Calculated properties

Calculations on the Cr-Co-Ni compound CrCo2Ni6 (No. 69) with r2SCAN yield an elastic modulus c11 of 272 GPa, an elastic modulus c12 of 170 GPa, an elastic modulus c13 of 149 GPa, an elastic modulus c22 of 280 GPa, an elastic modulus c23 of 148 GPa and an elastic modulus c33 of 300 GPa.

Calculations on CaSiO3 (C2/c) with r2SCAN yield a shortest Si–O bond length of 1.59 Å and a shortest Ca–O bond length of 2.24 Å.

Calculations on the Hf-Nb-Ni compound Hf2NbNi (No. 123) with r2SCAN yield a DOS at EF with SOC of 0.93 per eV per atom and a cohesive energy Ec including the spin-orbit interaction of 5.90 eV/atom.

With HSE06, we obtain for PaSeCl2 (No. 11) a calculated minimum direct band gap of 2.60 eV.

With r2SCAN, we obtain for the strontium cadmium germanide SrCd2Ge2 (No. 139) a formation energy of -0.36 eV/atom.

With r2SCAN, we obtain for Co2N (dicobalt nitride) (No. 58) a real part of the relative permittivity at 633 nm of -4.7 and an imaginary part of the dielectric function at 633 nm of 27.

Calculations on UKSiO5 (No. 15) with r2SCAN+U yield a ΔE_hull of 42 meV atom⁻¹ and a density ρ of 5.28 g cm⁻³.

Calculations on NZP-type calcium titanium phosphate with r2SCAN yield an energy spacing of the two uppermost valence bands of 0.00 eV.

Calculations on Y10Ge3As3 (No. 189) with r2SCAN yield a ρλ along the worst axis of 36.2 ×10⁻¹⁶ Ω m².

Calculations on the La-Ni-Al compound La3Ni4Al2 (No. 12) with r2SCAN yield a 5d-projected local density of states at the Fermi level per eV per lanthanum atom of 0.84, a 4f-projected local density of states at the Fermi level per eV per lanthanum atom of 0.074, a 3d-projected local density of states at the Fermi level per eV per nickel atom of 0.53 and a 3p-projected local density of states at the Fermi level per eV per aluminum atom of 0.55.

Calculations on Ti2GeSi3 (No. 59) with r2SCAN yield a shear modulus of elasticity of 105 GPa, a Young's modulus of 249 GPa, a Poisson's ratio σ of 0.18, a density ρ of 4.77 g cm⁻³, a modulus of hydrostatic compression of 125 GPa and an elastic anisotropy (universal index) of 0.31.

Calculations on La4Sr2P3O2 (No. 139) with r2SCAN+rVV10 yield a reflectivity (450 nm) of 31 %, a reflectivity (550 nm) of 23 %, a reflectivity (633 nm) of 23 % and a reflectivity (650 nm) of 23 %.

Calculations on the Ba-Pt-Zn compound Ba3Pt3Zn (No. 63) with r2SCAN yield an EFG tensor eigenvalue Vzz for Zn of 9.23 ×10²¹ V/m², a η of the EFG at Zn of 0.84, a size of the Zn NMR quadrupolar coupling CQ of 27.2 MHz and a highest-frequency Zn NQR line of 7.39 MHz.

Calculations on Rb3Cd2F7 (I4/mmm) with r2SCAN yield a rubidium 4p occupation number per atom of 6.0, an occupied Rb 4p band centre relative to the VBM of -8.10 eV, a cadmium 4d occupation number per atom of 9.9, an occupied Cd 4d band centre relative to the VBM of -5.13 eV, a fluorine 2p occupation number per atom of 5.8 and an occupied F 2p band centre relative to the VBM of -1.80 eV.

Calculations on Ag2RuO2F4 (C2/m) with r2SCAN+rVV10 yield a conduction-band effective mass at 24° from the normal to the (001) plane of 2.5 m_e, an effective mass of electrons along the crystallographic b axis of 4.9 m_e and a conduction-band effective mass at 3° from [10−1] of 7.6 m_e.

With r2SCAN, we obtain for ScCoRh2C (P4/mmm) a net magnetization of 0.00 Bohr magnetons per atom.

With r2SCAN, we obtain for K2ReF8 (potassium octafluororhenate(VI)) (No. 62) a compression modulus of 27 GPa.

With r2SCAN, we obtain for the Sr-Pt-Al compound SrPtAl (No. 129) a plasma frequency of 5.00 eV, a root-mean-square Fermi velocity of 6.14 ×10⁵ m/s, a ρ0 × λ of 13.0 ×10⁻¹⁶ Ω m², a minimum unscreened plasma frequency of 2.54 eV, a ħω_p (max) of 5.85 eV and a resistivity–mean free path product along the best axis of 9.64 ×10⁻¹⁶ Ω m².

Calculations on MnFeRhGe (Pmn21) with r2SCAN yield a compression modulus of 149 GPa.

With r2SCAN+rVV10, we obtain for the cesium rubidium uranium bromide Cs2RbUBr8 (No. 10) an effective mass of electrons along the crystallographic b axis of 19 m_e, a conduction-band effective mass at 2° from the normal to the (001) plane of 20 m_e and an electron effective mass me* at 2° from a of 25 m_e.

With r2SCAN, we obtain for the scandium nickel sulfide Sc2NiS (No. 63) an ε″ (interband, 3 eV) of 9.4 and an ε″ (interband, 5 eV) of 5.9.

Calculations on Sn2O4C (No. 19) with r2SCAN shifted to the HSE06 gap yield a na(589 nm) of 2.13, a refractive index along the b axis at 589 nm of 2.14 and a refractive index nc at 589 nm of 1.98.

Calculations on the lithium calcium cerium sulfide Li2CaCeS4 (No. 10) with HSE06 yield a calculated E_gap of 2.07 eV.

Calculations on Mg2AgGeTe4 (No. 121) with r2SCAN+rVV10 yield a reflectivity (450 nm) of 22 %, a reflectivity (550 nm) of 23 %, a reflectivity (633 nm) of 27 % and a reflectivity (650 nm) of 26 %.

With r2SCAN+rVV10 shifted to the HSE06 gap, we obtain for the cadmium beryllium telluride CdBeTe2 (No. 122) a zero-frequency electronic refractive index of 2.68, a high-frequency relative permittivity of 7.20, an index of refraction n for 589 nm light of 2.92, a long-wavelength birefringence of 0.082, a birefringence at a wavelength of 589 nm of 0.105 and a lowest photon energy with direct absorption coefficient α_dir ≥ 1 μm⁻¹ of 2.81 eV.

Calculations on the strontium plutonium oxide Sr5Pu3O12 (No. 38) with r2SCAN+U yield a formation energy of -3.25 eV/atom.

Calculations on the Hf-Ti-Ru compound HfTi5Ru4 (No. 123) with r2SCAN yield a small-sphere absorption in water over the 400–700 nm range of 7.8 μm²/μm³ and a small-sphere absorption in water over the 700–1350 nm range of 3.9 μm²/μm³.

With r2SCAN+rVV10, we obtain for NbS4I (No. 15) (remark: metallic, and in good metals electrons carry most of the heat) a K/μ of 2.42, a longitudinal wave velocity of 3.00 km s⁻¹, a transverse sound velocity of 1.55 km s⁻¹, an average sound velocity of 1.73 km s⁻¹, a Debye characteristic temperature of 175 K and a minimum lattice contribution to the thermal conductivity of 0.39 W m⁻¹ K⁻¹.

Calculations on the rubidium mercury telluride RbHgTe (No. 44) with r2SCAN+rVV10 yield an ε″ (interband, 3 eV) of 5.9 and an ε″ (interband, 5 eV) of 7.5.

With r2SCAN, we obtain for Pd3Se (Cmcm) a density of states at the Fermi energy of 0.26 per eV per atom.

Calculations on FrAl2F7 (P2/m) with r2SCAN yield a ΔE_hull of 39 meV atom⁻¹, a density ρ of 4.46 g cm⁻³ and an E_form (SOC) of -3.682 eV/atom.

Calculations on LaSCl (lanthanum sulfochloride) (No. 14) with r2SCAN+rVV10 yield an n-type DOS effective mass of 4.8 m_e, an effective DOS Nc (T = 300 K) of 2.6e+20 cm⁻³, an energy of the next conduction band above the lowest one of 0.02 eV, a mh* of 1.3 m_e, a valence-band density-of-states effective mass of 4.5 m_e and a valence band effective density of states Nv at 300 K of 2.4e+20 cm⁻³.